RPBE//r2SCAN+rVV10 run on β-ZrF4(100) with one added ZrF4 unit, reaction Zr(HCOO)3* + F* → ZrF(HCOO)3(g) at the added Zr atom (originally bonded to 6 F), 1.54 nm² cell (remark: not checked against measurements) finished: energy change on desorption of the etch product = 0.48 eV
r2SCAN+rVV10 run on SrF2(111) slab, reaction Sr(C2H5)2* → Sr vacancy + Sr(C2H5)2(g) at a top Sr atom (originally bonded to 7 F), 1.29 nm² surface cell (remark: not checked against measurements) finished: energy change on desorption of the etch product = 5.97 eV
ωB97M-V//r2SCAN+rVV10 run on MnCl2(10-14) slab, reaction Mn(HCOO)2* → Mn vacancy + Mn(HCOO)2(g) at a top Mn atom (originally bonded to 5 Cl), 1.58 nm² surface cell (remark: not checked against measurements) finished: energy change on desorption of the etch product = 3.13 eV
HSE06-D3(BJ)//r2SCAN+rVV10 run on GaF3(01-12) with a single extra GaF3 formula unit, reaction Ga(NMe2)2* + F* → GaF(NMe2)2(g) at the added Ga atom (originally bonded to 6 F), 2.01 nm² surface cell (remark: not checked against measurements; a state may be metastable) finished: energy change on desorption of the etch product = 3.86 eV
r2SCAN+rVV10 run on β-ZrF4(100) with one ZrF4 adunit, reaction Zr(N2H4)2* + 4 F* → ZrF4(N2H4)2(g) at the added Zr atom (originally bonded to 6 F), 1.54 nm² surface cell (remark: not checked against measurements; a state may be metastable) finished: energy change on desorption of the etch product = 3.55 eV
HSE06-D3(BJ)//r2SCAN+rVV10 run on α-AlF3 (01-12) surface with one additional AlF3 unit on it, reaction Al(CH3COO)3* → Al(CH3COO)3(g) at the added Al atom (originally bonded to 5 F), 1.92 nm² surface cell (remark: not checked against measurements; a state is an ion pair, not a neutral adsorbed molecule; a state may be metastable) finished: energy change on desorption of the etch product = 4.04 eV
r2SCAN+rVV10 run on CaF2(111), reaction Ca(C2H5)* + F* → Ca vacancy + CaF(C2H5)(g) at a top Ca atom (originally bonded to 7 F), 1.52 nm² cell (remark: not checked against measurements) finished: energy change on desorption of the etch product = 6.12 eV
HSE06-D3(BJ)//r2SCAN+rVV10 run on SnF4(001) slab, reaction Sn(NMe3)* + 4 F* → Sn vacancy + SnF4(NMe3)(g) at a top Sn atom (originally bonded to 6 F), 1.65 nm² surface cell (remark: not checked against measurements) finished: energy change on desorption of the etch product = 4.19 eV
ωB97M-V//r2SCAN+rVV10 run on fluorinated anatase TiO2(101), with 10.3 F per nm², reaction Ti(HCOO)4* → Ti vacancy + Ti(HCOO)4(g) at a top Ti atom (originally bonded to 4 O and 2 F), 1.16 nm² cell (remark: not checked against measurements) finished: energy change on desorption of the etch product = 3.79 eV
RPBE//r2SCAN+rVV10 run on CuCl(110) slab, reaction Cu(SCH3)* → Cu vacancy + Cu(SCH3)(g) at a top Cu atom (originally bonded to 3 Cl), 1.60 nm² surface cell (remark: not checked against measurements; the whole slab distorted, so it may not be the real surface) finished: energy change on desorption of the etch product = 2.13 eV
rev-vdW-DF2//r2SCAN+rVV10 run on rutile-structured SnO2(110) after surface fluorination to 9.3 F/nm², reaction Sn(THF)* + 4 F* → Sn vacancy + SnF4(THF)(g) at a top Sn atom (originally bonded to 5 O and 1 F), 1.29 nm² surface cell (remark: not checked against measurements; a state may be metastable; sensitive to the slab's thickness) finished: energy change on desorption of the etch product = 3.09 eV
HSE06-D3(BJ)//r2SCAN+rVV10 run on ScF3(100) at its fivefold site, reaction Sc(SCH3)* + 2 F* → Sc vacancy + ScF2(SCH3)(g) at a top Sc atom (originally bonded to 5 F), 1.62 nm² cell (remark: not checked against measurements; includes a rearrangement of the surface; the vacancy's form may be peculiar to r2SCAN+rVV10) finished: energy change on desorption of the etch product = 6.19 eV